## LiYHfZrO6 [I-4]
SevenNet-l3i5 (machine-learned potential) results
formation energy from the elements: -3.1 eV atom⁻¹

## SnGeSi14 [P-42m]
DFT (PBE) results
a-axis lattice constant: 5.555 Å
unit cell dimension c: 11.11 Å
density: 2.832 g cm⁻³
mean nearest-neighbour (NN) spacing: 2.392 Å
min. Si–1NN distance: 2.372 Å
maximum first-shell bond length around silicon: 2.549 Å